Calculated properties

1. BaGa (space group P63/mmc): hybrid DFT (HSE06) (remark: doubtful: it includes the strain energy of another functional's geometry) formation energy -0.32 eV/atom
2. Fe3Zr2Ge (space group #194): MS-B86bl density of states within about 0.4 eV of the Fermi level 0.530 states/eV per atom, spin polarisation near the Fermi level -7.82 %, largest spin moment on one atom 1.943 μB
3. (11-20)-oriented Ni2Co3Fe surface (space group #156), d_slab = 3.7 Å: PBEsol+DMFT largest lasting moment of a d shell in the paramagnet 2.610 μB, largest instantaneous moment of a d shell 2.821 μB
4. Tl4InI5 (space group Immm): r2SCAN+rVV10 formation energy -0.86 eV/atom
5. (110)-oriented Pt2Ta surface (space group #139), d_slab = 4.8 Å: HSE03+SOC calculated band gap 0.00 eV
6. Nb2Te3 (space group #11), neutral tellurium-site vacancy (V_Te) (5-fold site), Te-rich environment, 30 atoms per supercell: DFT-PBEsol (remark: doubtful: it relaxed to a cell whose proportions differ from the given one's by over 8%) formation energy 3.19 eV
7. PbPdTi (space group #216), substitutional aluminum on the lead site (Al_Pb), on 1 of 8 sublattice sites: OFR2 (remark: doubtful) net spin moment of the cell 0.406 μB, largest spin moment on one atom 0.069 μB
8. (001)-oriented SnZnCa surface (space group #62), d_slab = 15.9 Å: hybrid DFT (HSE06) (remark: doubtful: it includes the strain energy of another functional's geometry) surface energy 0.84 J/m2
9. Heusler Ni2LiGe, substitutional copper on the nickel site (Cu_Ni), on 1 of 16 sublattice sites: DFT (r2SCAN) density of states within about 0.4 eV of the Fermi level 0.555 states/eV per atom
10. (100)-oriented Ga2ZnPdSr surface (space group #119), d_slab = 8.7 Å: HISS calculated band gap 0.00 eV
11. Hf3P (space group #82): MGGAC density of states within about 0.4 eV of the Fermi level 0.556 states/eV per atom
12. CoVSi (space group #62): optPBE-vdW density of states within about 0.4 eV of the Fermi level 0.746 states/eV per atom
13. CaSn2 (space group R-3m), (11-20) surface, 6.6 Å film: DFT (r2SCAN) mean distance to the nearest neighbour 2.980 Å, distance between the film's outermost nuclei 4.322 Å, shortest distance between two atoms 2.839 Å
14. AlAuSc (space group #190), substitutional palladium on the gold site (Pd_Au) (next to 6 Al and 3 Sc), on 1 of 12 sublattice sites: DFT (r2SCAN) substitution energy -0.41 eV
15. Cr2ScTe4 (space group #12): SevenNet-0 (machine-learned potential) (remark: without LO-TO splitting) highest zone-center phonon 197 cm-1
16. MoCr, (010) film, about 11 Å thick ({110} on the underlying cubic axes), with Ti for the outermost Cr: LDA (VWN) density of states within about 0.2 eV of the Fermi level 0.873 states/eV per atom
17. Al5CoHf (space group #123), neutral hafnium-site vacancy (V_Hf), 28-atom supercell, elemental reference states: DFT (r2SCAN) formation energy 1.77 eV
18. La3CuSiS7 (space group P63), Bi substituting for Si, 1 in 4: vdW-DF-cx net spin moment of the cell 0.959 μB, largest spin moment on one atom 0.178 μB
19. Al2Ga3P5 (space group #5): r2SCAN+D3(BJ) calculated band gap 1.92 eV
20. (110)-oriented Zn2PdTi surface (space group #216), d_slab = 8.6 Å: hybrid DFT (HSE06) density of states within about 0.2 eV of the Fermi level 0.333 states/eV per atom
21. Cs2TlH3F6 (space group C2/m): optPBE-vdW (remark: doubtful: it includes the strain energy of another functional's geometry) energy of mixing from CsHF2 and TlHF2 in the R-3m structure -1.136 meV/atom
22. CrV4 (space group #166): hybrid DFT (HSE06) density of states within about 0.4 eV of the Fermi level 0.989 states/eV per atom
23. Zn4Pd3Mn (space group #123): DFT (r2SCAN) magnetic moment 0.46 μB/atom
24. Cd4Zn2S3Te3 (space group P1): DFT-PBEsol lattice constant a 4.241 Å, lattice constant b 7.429 Å, lattice constant c 11.17 Å
25. (010)-oriented AgPt surface (space group #59), d_slab = 9.4 Å: DFT (r2SCAN) (remark: doubtful: the cells may differ in a second way, such as a distortion that only some of them made, so their differences needn't come from the stated change) work function 4.95 eV
26. (110)-oriented AuPt2Fe surface (space group #123), d_slab = 7.8 Å: DFT (LDA) (remark: doubtful: it includes the strain energy of another functional's geometry) surface energy 2.26 J/m2
27. Tl3Cs2Br5 (space group #12): PET-MAD-S 1.6+D3(BJ) (machine-learned potential) elastic Debye temperature 84.37 K
28. AlPdSrBa (space group #160), substitutional nickel on the aluminum site (Ni_Al), on 1 of 7 sublattice sites: PET-OMat-S (machine-learned potential) substitution energy 0.52 eV
29. Zr2Se3Te (space group #8), isolated sheet, 1 ML: HSE06+D3 ionization potential 5.48 eV
30. Ti2Cu3Al (space group Cmmm): AM05 (remark: doubtful: it includes the strain energy of another functional's geometry) formation energy -0.13 eV/atom
31. Pt4Ni4Ge5Si3 (space group Cm), neutral Ge vacancy (site 3 of 4), 32-atom cell, from the pure elements: hybrid DFT (HSE06) (remark: doubtful: it includes the strain energy of another functional's geometry) formation energy 1.29 eV
32. Sn2NiBa (space group #166): DFT-PBEsol elastic constant C13 39.45 GPa, elastic constant C33 72.13 GPa, elastic constant C44 39.34 GPa, Poisson's ratio (Hill average) 0.270, longitudinal speed of sound in a polycrystal 3.796 km/s, transverse speed of sound in a polycrystal 2.130 km/s